Relaxed structures from a DFT study of interstitial O near the interface of amorphous HfO2 on amorphous InGa3Zn2O8

They can include metastable forms and reference structures, such as a clean host or a free molecule. Learned potentials proposed many of the starting structures, and made any amorphous part.

A periodic cell (Ga30Hf40In10O161Zn20), relaxed in r2SCAN:
261
Lattice="11 0 0 0 11 0 0 0 25.96" pbc="T T T"
O 6.283 8.363 0.041
Ga 0.86 4.834 0.21
O 0.629 1.312 0.343
Ga 1.824 9.319 0.565
O 4.513 5.724 0.736
O 4.191 10.965 0.677
O 0.565 7.997 0.812
O 3.454 8.428 0.921
Zn 4.753 1.871 0.953
O 10.263 5.808 0.97
In 9.704 2.419 1.062
O 7.683 9.933 1.389
Zn 7.266 0.859 1.736
O 1.826 5.484 1.704
O 7.177 5.833 1.702
Zn 7.07 7.915 1.821
In 9.791 9.802 1.836
O 1.04 10.345 1.926
Ga 1.393 1.281 2.103
O 6.182 2.603 2.148
Zn 5.696 4.556 2.08
Ga 4.483 9.753 2.102
O 3.147 2.015 2.168
Ga 0.503 6.755 2.289
O 9.046 7.761 2.328
O 0.573 3.013 2.365
O 9.344 0.846 2.46
O 8.877 3.692 2.545
Ga 8.893 5.576 2.524
In 3.462 6.745 2.467
Zn 2.635 3.821 2.702
O 5.222 8.056 2.87
O 5.755 0.04 2.975
O 1.701 7.845 3.169
O 4.238 4.886 3.385
O 3.339 10.146 3.497
Zn 7.532 2.854 3.623
O 10.581 5.771 3.573
Zn 4.045 1.005 3.69
Ga 1.498 9.654 3.739
Ga 0.166 4.042 3.878
O 10.306 9.628 3.985
O 1.169 0.741 4.053
O 8.155 6.038 4.273
In 10.08 0.79 4.497
In 9.06 7.929 4.485
Ga 6.739 10.627 4.457
O 1.896 4.24 4.566
Ga 5.441 7.861 4.722
O 7.099 8.864 4.684
O 8.01 0.957 4.92
O 3.46 6.878 4.882
O 10.233 2.951 5.027
O 6.597 3.542 5.102
Ga 3.459 5.028 5.17
O 3.682 1.957 5.261
Ga 7.21 5.175 5.547
O 1.617 9.312 5.603
O 5.886 6.415 5.726
O 5.865 0.218 5.966
In 1.903 1.224 6.009
Ga 2.75 8.009 6.128
Zn 5.056 2.882 6.175
O 4.57 8.673 6.344
O 9.736 7.883 6.448
O 10.81 0.316 6.546
Zn 0.005 9.308 6.681
Ga 7.447 1.089 6.754
Ga 10.445 3.387 6.797
O 4.069 4.509 6.847
Ga 4.74 10.363 7.11
O 1.057 2.637 7.305
O 10.537 5.133 7.293
O 7.941 5.175 7.265
O 3.035 0.007 7.392
Zn 5.658 7.216 7.421
O 6.31 2.303 7.567
O 9.086 2.303 7.558
Ga 9.12 6.602 7.618
O 2.035 7.415 7.713
O 8.313 10.739 7.769
Ga 9.923 0.621 8.198
O 7.409 7.633 8.227
Zn 0.931 5.865 8.281
O 5.78 10.389 8.61
In 7.692 3.59 8.665
O 0.392 9.811 8.653
Ga 4.205 4.652 8.782
O 4.549 6.641 8.889
Ga 7.448 9.407 8.851
Ga 2.197 10.324 8.893
Zn 1.772 2.646 9.011
O 3.772 2.852 9.147
Zn 5.464 1.519 9.175
O 10.206 6.895 9.204
Ga 2.853 7.378 9.45
O 6.015 4.608 9.585
O 2.373 5.452 9.599
O 3.466 9.165 9.565
O 1.95 0.766 9.962
O 9.91 0.999 10.029
Ga 10.721 8.686 10.011
O 7.178 2.035 10.075
O 8.947 9.325 10.124
In 6.33 6.628 10.192
O 8.868 4.155 10.431
O 6.429 8.82 10.481
O 1.341 7.834 10.597
Ga 9.562 5.865 10.672
Ga 4.868 9.877 10.669
O 4.841 0.699 10.782
O 1.137 3.134 10.751
Ga 8.309 0.92 11.007
Zn 0.49 0.445 11.133
In 3.312 1.99 11.204
O 8.156 6.852 11.183
Ga 1.849 4.793 11.415
Zn 7.213 3.465 11.531
O 3.552 4.02 11.685
O 10.983 5.322 11.68
Ga 7.957 8.797 11.687
O 5.079 6.682 11.865
O 0.09 9.605 11.852
In 10.264 3.146 12.008
O 7.693 10.672 12.205
O 4.513 9.363 12.383
O 8.341 2.1 12.49
Ga 4.736 5.062 12.53
Ga 1.143 8.043 12.49
O 10.966 1.291 12.802
O 2.118 6.325 12.818
O 2.798 0.931 12.919
O 6.251 4.136 12.968
Zn 5.694 8.057 13.188
O 1.287 3.721 13.314
O 10.592 7.408 13.396
O 7.598 8.237 13.38
Zn 10.376 10.412 13.461
Zn 3.46 10.22 13.629
O 9.709 4.201 13.802
Hf 0.255 5.522 13.864
Hf 7.408 0.805 14.076
Hf 1.541 1.933 14.089
O 2.104 8.624 14.059
O 4.312 5.242 14.379
Zn 8.928 7.447 14.533
O 5.717 2.032 14.693
Hf 3.183 6.927 14.706
O 8.929 10.685 14.72
Hf 5.769 4.026 15.038
O 4.92 7.947 14.963
O 0.556 10.838 15.041
O 8.445 2.141 15.326
O 6.124 10.618 15.255
O 1.668 5.667 15.361
O 3.003 2.424 15.487
O 3.314 10.567 15.525
O 7.356 5.069 15.588
O 10.084 5.954 15.607
O 0.347 2.255 15.721
Hf 9.161 4.077 15.807
Hf 9.936 0.867 16.091
Hf 4.597 0.995 16.099
Hf 1.567 9.476 16.149
O 7.966 7.895 16.153
Hf 6.175 8.864 16.416
O 2.699 7.679 16.596
O 10.996 8.123 16.698
O 5.422 3.954 17.025
Hf 1.822 3.011 17.131
O 10.968 4.143 17.069
Hf 0.692 6.224 17.073
O 5.487 7.18 17.537
O 10.143 10.396 17.476
O 5.936 1.202 17.599
O 8.451 4.284 17.715
Hf 9.14 8.514 17.742
Hf 6.863 5.626 17.801
O 3.494 1.9 17.879
O 9.518 1.853 17.862
O 4.954 9.703 17.929
O 7.496 9.718 17.867
O 2.171 10.105 17.884
O 2.198 4.841 18.003
Hf 3.696 8.085 18.423
O 1.042 1.78 18.518
O 8.245 6.865 18.672
Hf 5.275 2.839 18.792
Hf 10.059 3.667 18.902
O 10.762 5.79 18.904
O 1.669 7.529 18.982
Hf 10.09 0.435 19.229
Hf 6.415 10.938 19.209
Hf 2.666 0.522 19.303
O 6.123 4.744 19.435
O 10.146 8.466 19.559
O 3.859 6.466 19.668
O 6.918 2.081 19.778
Hf 1.786 5.631 19.906
O 4.614 0.946 19.984
O 3.251 9.418 20.098
O 8.387 10.769 20.057
O 0.785 10.79 20.158
O 0.735 3.913 20.309
O 8.869 4.559 20.267
O 9.868 2.091 20.435
O 4.187 3.471 20.421
Hf 9.465 6.542 20.445
Hf 0.992 8.783 20.513
O 6.145 9.761 20.925
O 2.334 1.638 21.112
Hf 7.566 3.324 21.235
Hf 4.738 5.349 21.186
O 0.421 6.811 21.262
O 8.025 7.727 21.288
Hf 0.53 2.321 21.541
O 2.663 5.608 21.73
Hf 8.144 9.677 21.801
Hf 4.377 9.072 21.854
Hf 4.173 2.036 21.986
O 6.634 4.969 21.983
O 5.292 7.218 22.034
O 10.29 9.553 21.998
O 2.27 8.461 22.183
O 6.166 2.249 22.473
O 9.157 5.809 22.463
O 4.228 10.986 22.522
O 7.978 0.517 22.906
O 8.695 2.968 22.863
O 4.2 3.995 22.898
Hf 7.257 6.727 22.939
O 0.457 3.518 23.128
Hf 1.633 6.744 23.075
O 0.465 0.949 23.221
O 7.311 8.752 23.533
Hf 10.88 10.107 23.819
O 8.848 10.76 23.815
Hf 9.621 4.444 23.886
O 3.144 1.712 24.027
O 0.319 8.139 23.97
O 4.298 8.934 24.023
Hf 7.117 2.155 24.32
O 3.106 6.36 24.404
O 0.325 5.781 24.542
O 5.8 5.963 24.468
Hf 3.927 10.869 24.553
Hf 1.25 2.225 24.652
O 8.493 6.477 24.746
O 6.014 0.281 24.766
Hf 4.149 4.464 24.792
O 1.877 10.209 24.918
O 8.024 3.857 25.073
Hf 4.627 7.44 25.346
Hf 7.452 9.948 25.272
O 5.412 2.972 25.373
Hf 10.179 7.332 25.423
O 10.653 3.497 25.523
O 2.332 3.828 25.49
O 9.642 9.394 25.547
Zn 7.177 5.411 25.806
O 8.149 1.242 25.909

A periodic cell (Ga30Hf40In10O161Zn20), relaxed in r2SCAN:
261
Lattice="11 0 0 0 11 0 0 0 25.96" pbc="T T T"
O 6.323 8.343 0.004
Ga 0.87 4.839 0.243
O 0.596 1.282 0.354
Ga 1.807 9.308 0.562
O 4.496 5.741 0.743
O 0.636 7.912 0.737
O 4.25 10.986 0.674
O 3.47 8.447 0.922
Zn 4.704 1.885 1.035
O 10.236 5.799 0.985
In 9.577 2.521 1.068
O 7.647 9.924 1.377
O 1.813 5.485 1.736
Zn 7.228 0.824 1.754
O 7.154 5.885 1.758
Zn 7.074 7.963 1.815
In 9.743 9.862 1.841
O 0.977 10.317 1.92
Ga 1.324 1.294 2.098
Zn 5.686 4.573 2.113
Ga 4.474 9.765 2.101
O 3.095 2.009 2.191
O 6.195 2.612 2.158
Ga 0.47 6.766 2.287
O 9.085 7.787 2.33
O 0.534 3.034 2.365
O 9.292 0.906 2.459
In 3.439 6.762 2.475
Ga 8.87 5.611 2.567
O 8.874 3.734 2.655
Zn 2.597 3.819 2.728
O 5.21 8.074 2.874
O 5.725 0.055 3.001
O 1.665 7.867 3.156
O 4.209 4.887 3.389
O 3.303 10.155 3.474
O 10.567 5.801 3.598
Zn 3.991 0.995 3.716
Zn 7.508 2.845 3.664
Ga 1.461 9.672 3.727
Ga 0.12 4.059 3.875
O 1.14 0.757 4.038
O 10.259 9.682 3.998
O 8.142 6.09 4.311
In 10.055 0.828 4.496
In 9.06 7.969 4.495
Ga 6.722 10.657 4.474
O 1.858 4.241 4.583
Ga 5.446 7.884 4.714
O 7.093 8.897 4.694
O 7.988 0.999 4.928
O 3.429 6.887 4.868
O 10.225 2.961 5.05
O 6.562 3.581 5.117
Ga 3.423 5.04 5.17
O 3.656 1.976 5.272
Ga 7.19 5.205 5.566
O 1.593 9.339 5.587
O 5.859 6.441 5.732
O 5.847 0.265 5.97
In 1.867 1.257 6.006
Ga 2.732 8.037 6.099
Zn 5.034 2.903 6.186
O 4.55 8.706 6.315
O 10.8 0.35 6.545
O 9.728 7.92 6.461
Zn 10.997 9.344 6.684
Ga 7.439 1.124 6.766
Ga 10.43 3.417 6.811
O 4.042 4.53 6.845
Ga 4.718 10.392 7.096
O 1.037 2.661 7.321
O 7.929 5.2 7.281
O 10.524 5.167 7.284
O 3.013 0.03 7.38
Zn 5.636 7.268 7.414
O 6.304 2.336 7.578
O 9.076 2.335 7.58
Ga 9.111 6.627 7.615
O 2.024 7.456 7.693
O 8.313 10.777 7.774
Ga 9.927 0.655 8.204
O 7.394 7.663 8.223
Zn 0.924 5.905 8.254
O 5.778 10.408 8.579
In 7.676 3.619 8.694
O 0.386 9.852 8.653
Ga 4.199 4.68 8.77
Ga 7.437 9.439 8.839
O 4.54 6.681 8.881
Ga 2.195 10.358 8.893
Zn 1.782 2.672 9.01
O 3.779 2.872 9.133
Zn 5.487 1.509 9.165
O 10.194 6.919 9.202
Ga 2.848 7.413 9.422
O 5.996 4.645 9.57
O 2.372 5.476 9.557
O 3.462 9.198 9.563
O 1.969 0.798 9.968
O 9.924 1.033 10.04
Ga 10.715 8.71 9.997
O 7.176 2.061 10.102
O 8.938 9.359 10.111
In 6.337 6.658 10.163
O 8.85 4.175 10.462
O 6.418 8.853 10.474
O 1.342 7.847 10.567
O 1.149 3.17 10.748
Ga 9.558 5.883 10.673
Ga 4.849 9.884 10.697
O 4.858 0.702 10.765
Ga 8.313 0.93 10.998
Zn 0.512 0.476 11.136
In 3.359 2.032 11.174
O 8.156 6.881 11.176
Ga 1.858 4.852 11.367
Zn 7.241 3.462 11.612
O 3.543 4.069 11.654
O 10.999 5.346 11.654
Ga 7.949 8.818 11.667
O 0.105 9.622 11.805
O 5.128 6.706 11.861
In 10.31 3.137 11.987
O 7.694 10.686 12.203
O 4.492 9.363 12.404
O 8.398 2.083 12.498
Ga 4.739 5.096 12.509
Ga 1.16 8.06 12.465
O 0.073 1.328 12.831
O 2.108 6.354 12.785
O 2.93 0.974 12.909
O 6.144 4.036 12.997
Zn 5.698 8.071 13.201
O 1.296 3.739 13.354
O 10.6 7.433 13.372
O 7.597 8.274 13.367
Zn 10.431 10.403 13.428
O 9.675 4.241 13.709
Zn 3.456 10.225 13.674
Hf 0.256 5.531 13.826
O 2.104 8.646 14.045
Hf 7.494 0.779 14.081
Hf 1.699 1.965 14.08
O 4.254 5.315 14.329
Zn 8.944 7.498 14.478
O 5.848 1.971 14.727
Hf 3.17 6.998 14.715
O 9 10.645 14.715
O 0.634 10.78 14.929
O 4.934 7.987 14.987
Hf 5.505 3.929 15.059
O 8.618 2.126 15.278
O 1.665 5.701 15.325
O 6.191 10.576 15.296
O 3.306 2.611 15.416
O 7.16 4.992 15.539
O 10.029 5.933 15.554
O 3.296 10.642 15.553
Hf 8.981 4.141 15.661
O 0.701 2.065 15.824
Hf 10.087 0.855 16.032
Hf 4.695 0.947 16.123
O 7.931 7.806 16.12
Hf 1.481 9.486 16.227
Hf 6.199 8.834 16.434
O 2.708 7.732 16.605
O 0 7.999 16.653
O 10.951 4.057 16.934
Hf 0.648 6.113 17.024
Hf 1.98 3.026 17.126
O 5.386 3.927 17.076
O 10.411 10.274 17.27
O 5.477 7.148 17.548
O 8.424 4.197 17.631
O 6.026 1.175 17.651
Hf 9.164 8.365 17.672
O 3.582 1.839 17.833
Hf 6.797 5.58 17.777
O 9.604 1.619 17.852
O 7.663 9.716 17.887
O 2.245 10.097 17.915
O 2.16 4.868 17.999
O 5.047 9.665 17.984
Hf 3.668 8.093 18.448
O 1.2 1.933 18.574
Hf 10.053 3.541 18.733
O 8.265 6.792 18.675
Hf 5.319 2.804 18.842
O 10.705 5.757 18.853
O 1.63 7.537 19.014
Hf 10.045 10.996 19.154
Hf 2.67 0.558 19.314
Hf 6.43 10.902 19.254
O 6.049 4.779 19.414
O 10.142 8.773 19.433
O 3.802 6.451 19.678
O 6.922 2.075 19.877
Hf 1.724 5.635 19.914
O 4.632 0.91 19.997
O 3.254 9.387 20.131
O 0.811 10.779 20.112
O 10.011 1.867 20.162
O 8.85 4.341 20.185
O 8.326 10.789 20.18
O 0.625 3.928 20.33
O 4.186 3.413 20.439
Hf 9.421 6.28 20.458
Hf 0.997 8.784 20.545
O 6.152 9.701 20.985
O 2.346 1.605 21.172
Hf 4.705 5.308 21.169
O 0.333 6.802 21.228
O 8.146 7.624 21.324
Hf 7.597 3.197 21.411
O 9.416 1.995 21.497
Hf 0.534 2.321 21.551
O 2.594 5.566 21.738
Hf 8.147 9.578 21.838
Hf 4.371 9.027 21.881
O 10.315 9.513 21.919
Hf 4.186 1.991 22.034
O 6.596 4.895 21.967
O 5.298 7.154 22.029
O 2.257 8.405 22.195
O 9.099 5.538 22.424
O 4.183 10.94 22.532
O 6.175 2.102 22.584
O 4.202 3.972 22.91
Hf 7.236 6.624 22.929
Hf 1.586 6.725 23.091
O 0.382 3.471 23.171
O 0.49 0.903 23.251
O 8.446 2.938 23.274
O 7.276 8.629 23.529
O 8.701 10.693 23.533
Hf 10.687 10.142 23.762
O 0.216 8.148 23.932
O 4.304 8.902 24.026
O 3.163 1.704 24.057
Hf 9.579 4.412 24.063
O 3.1 6.364 24.39
O 5.819 5.921 24.489
Hf 7.004 2.182 24.553
O 0.313 5.778 24.57
Hf 3.887 10.834 24.567
O 6.031 0.261 24.694
Hf 1.24 2.182 24.679
O 8.531 6.332 24.701
Hf 4.097 4.489 24.792
O 1.902 10.205 24.942
Hf 7.495 9.954 25.181
Hf 10.161 7.347 25.437
Hf 4.655 7.44 25.368
O 5.356 3.021 25.472
O 2.321 3.82 25.503
O 8.111 3.774 25.526
O 10.708 3.474 25.576
O 9.607 9.382 25.584
O 8.14 1.126 25.903
Zn 7.164 5.415 25.869

A periodic cell (Ga30Hf40In10O161Zn20, charge +2), relaxed in r2SCAN:
261
Lattice="11 0 0 0 11 0 0 0 25.96" pbc="T T T"
O 8.191 1.483 0.069
Ga 0.921 4.937 0.146
O 0.715 1.335 0.324
O 5.875 8.731 0.424
O 4.419 0.042 0.496
Ga 1.725 9.295 0.619
O 4.514 5.69 0.682
O 10.293 5.897 0.721
O 0.165 8.304 0.747
O 3.301 8.383 0.876
Zn 4.847 1.904 0.983
In 9.8 2.471 1.153
O 7.998 9.809 1.33
Zn 7.454 0.75 1.729
O 1.756 5.612 1.668
O 7.198 5.856 1.837
Zn 7.274 7.871 1.764
Ga 4.722 9.663 1.873
In 9.955 9.744 2.03
O 1.089 10.409 1.965
Ga 1.454 1.299 2.105
O 3.19 2.029 2.116
Zn 5.666 4.606 2.115
O 6.12 2.68 2.217
Ga 0.253 6.849 2.209
O 0.611 3.003 2.359
O 9.43 0.836 2.481
O 8.848 3.675 2.602
In 3.321 6.808 2.58
O 9.252 7.631 2.565
Zn 2.664 3.839 2.665
Ga 8.816 5.524 2.802
O 5.952 10.983 2.83
O 5.148 7.965 2.895
O 1.535 7.956 3.024
O 3.498 10.153 3.257
O 4.181 4.939 3.366
O 10.608 5.654 3.499
Zn 4.137 0.983 3.594
Zn 7.48 2.792 3.646
Ga 1.704 9.729 3.729
Ga 0.23 3.996 3.904
O 1.248 0.731 4.066
O 10.209 9.697 4.153
Ga 6.79 10.628 4.424
In 10.119 0.815 4.548
O 8.225 6.025 4.514
O 1.95 4.086 4.576
In 9.063 7.964 4.648
O 7.105 8.85 4.646
Ga 5.47 7.876 4.697
O 8.015 0.994 4.902
O 3.23 6.812 4.879
O 10.269 2.935 5.047
O 6.577 3.545 5.123
O 3.773 1.875 5.203
Ga 3.449 5 5.187
O 1.689 9.33 5.561
Ga 7.131 5.16 5.652
O 5.765 6.384 5.694
O 5.89 0.173 5.925
In 1.96 1.324 6.001
Zn 5.058 2.853 6.175
Ga 2.723 7.976 6.163
O 4.545 8.654 6.293
O 10.869 0.367 6.58
O 9.79 7.91 6.561
Zn 0.055 9.368 6.638
Ga 7.446 1.076 6.743
Ga 10.449 3.384 6.821
O 4.061 4.462 6.855
Ga 4.728 10.356 7.065
O 1.106 2.719 7.299
O 10.501 5.136 7.303
O 3.041 0.033 7.381
O 7.876 5.193 7.354
Zn 5.622 7.225 7.402
O 6.309 2.274 7.568
O 9.095 2.3 7.571
Ga 9.113 6.59 7.655
O 1.998 7.419 7.742
O 8.326 10.732 7.742
Ga 9.93 0.606 8.211
O 7.377 7.644 8.196
Zn 0.907 5.853 8.297
O 5.77 10.384 8.568
In 7.685 3.559 8.684
O 0.386 9.823 8.655
Ga 4.2 4.625 8.793
Ga 7.436 9.412 8.823
O 4.532 6.615 8.87
Ga 2.196 10.33 8.873
Zn 1.759 2.632 9.029
Zn 5.452 1.484 9.166
O 3.766 2.829 9.16
O 10.196 6.877 9.238
Ga 2.842 7.365 9.463
O 3.459 9.153 9.528
O 6 4.578 9.628
O 2.358 5.441 9.614
O 1.949 0.752 9.973
O 9.904 0.998 10.04
Ga 10.71 8.675 9.99
O 7.164 2.01 10.082
O 8.934 9.321 10.101
In 6.32 6.62 10.161
O 8.86 4.137 10.453
O 6.41 8.821 10.463
O 1.331 7.838 10.604
Ga 4.84 9.857 10.649
Ga 9.543 5.853 10.695
O 4.847 0.673 10.789
O 1.116 3.118 10.762
Ga 8.305 0.912 11.01
Zn 0.48 0.422 11.13
In 3.317 1.964 11.204
O 8.132 6.848 11.178
Ga 1.838 4.769 11.413
Zn 7.186 3.457 11.509
O 3.537 3.989 11.708
O 10.964 5.3 11.704
Ga 7.94 8.799 11.656
O 5.044 6.662 11.825
O 0.06 9.592 11.869
In 10.241 3.137 12.006
O 7.716 10.664 12.217
O 4.444 9.322 12.349
O 8.316 2.099 12.504
Ga 4.737 5.043 12.506
Ga 1.121 8.04 12.486
O 10.943 1.279 12.803
O 2.105 6.317 12.821
O 2.792 0.928 12.934
O 6.285 4.171 12.968
Zn 5.66 8.039 13.121
O 1.278 3.709 13.318
O 7.551 8.246 13.349
O 10.579 7.377 13.403
Zn 10.351 10.417 13.463
Zn 3.438 10.21 13.608
O 9.704 4.176 13.851
Hf 0.252 5.493 13.869
Hf 7.418 0.818 14.063
Hf 1.509 1.918 14.078
O 2.081 8.617 14.061
O 4.332 5.226 14.372
Zn 8.914 7.45 14.435
O 5.71 2.046 14.673
Hf 3.181 6.901 14.66
O 8.923 10.688 14.747
O 4.915 7.931 14.921
Hf 5.815 4.033 15.002
O 0.552 10.859 15.062
O 6.098 10.625 15.211
O 8.427 2.144 15.364
O 1.693 5.628 15.354
O 2.97 2.378 15.497
O 3.324 10.543 15.528
O 7.399 5.054 15.641
O 0.301 2.289 15.714
O 10.128 5.918 15.651
Hf 9.209 4.052 15.856
Hf 9.927 0.878 16.109
Hf 4.585 1 16.059
O 7.978 7.9 16.056
Hf 1.587 9.48 16.117
Hf 6.18 8.86 16.308
O 2.717 7.657 16.564
O 0.021 8.127 16.646
O 5.456 3.972 17.02
Hf 0.736 6.223 17.034
Hf 1.812 2.975 17.137
O 10.983 4.105 17.145
O 5.518 7.177 17.499
O 10.143 10.413 17.495
O 5.96 1.216 17.553
Hf 9.156 8.556 17.591
Hf 6.847 5.598 17.747
O 7.504 9.737 17.746
O 8.476 4.306 17.822
O 9.522 1.847 17.914
O 3.516 1.883 17.875
O 4.963 9.688 17.877
O 2.116 10.056 17.919
O 2.237 4.8 17.987
Hf 3.742 8.036 18.358
O 1.065 1.728 18.541
O 8.284 6.916 18.576
Hf 5.307 2.833 18.768
O 10.805 5.772 18.883
O 1.698 7.46 18.903
Hf 10.059 3.665 18.962
Hf 6.375 10.901 19.085
Hf 10.024 0.395 19.272
Hf 2.689 0.515 19.282
O 6.129 4.76 19.423
O 10.185 8.529 19.463
O 3.873 6.426 19.623
O 6.956 2.109 19.757
O 4.664 0.905 19.941
Hf 1.8 5.565 19.861
O 3.258 9.383 20.045
O 8.278 10.707 20.024
Hf 9.497 6.663 20.212
O 0.778 3.845 20.293
O 0.74 10.79 20.252
O 4.216 3.418 20.411
Hf 1.101 8.759 20.353
O 9.821 2.093 20.471
O 9.017 4.665 20.544
O 6.073 9.659 20.841
O 2.422 1.59 21.098
Hf 4.761 5.285 21.11
O 0.393 6.856 21.23
Hf 7.644 3.226 21.262
O 8.084 7.624 21.329
Hf 0.592 2.202 21.502
O 2.682 5.566 21.675
Hf 4.319 9.031 21.845
Hf 7.88 9.583 21.75
Hf 4.253 2.023 22.006
O 6.705 4.92 21.966
O 5.24 7.159 21.982
O 10.193 9.338 22.049
O 2.268 8.483 22.104
O 9.627 10.704 22.286
O 6.254 2.227 22.489
O 4.288 10.949 22.516
O 4.285 4.011 22.891
Hf 7.068 6.668 22.917
O 8.741 2.822 22.951
Hf 1.696 6.717 23.023
O 0.526 3.443 23.062
O 0.687 0.94 23.231
O 7.122 8.675 23.458
O 9.015 6.18 23.57
O 7.443 0.166 23.729
Hf 0.088 10.088 23.783
Hf 9.776 4.314 23.894
O 3.252 1.719 24.022
O 0.529 8.145 23.977
O 4.273 8.876 24.004
Hf 7.209 2.284 24.444
O 0.415 5.736 24.399
O 3.176 6.347 24.354
Hf 3.856 10.806 24.529
O 6.238 0.177 24.639
O 5.928 6.087 24.552
Hf 1.35 2.245 24.659
Hf 4.204 4.466 24.812
O 8.088 4.064 25.048
O 9.603 9.616 24.97
O 1.923 10.22 24.968
Hf 10.084 7.316 25.176
Hf 7.564 9.574 25.286
O 5.485 2.983 25.363
Hf 4.557 7.433 25.437
O 10.72 3.506 25.515
O 2.39 3.867 25.478
O 8.142 7.554 25.701
Zn 7.394 5.63 25.888
